Calculated properties

HSE06@PBE predicts that Bi3SbTe6 (space group Pm) has a calculated lowest direct bandgap of 0.493 eV.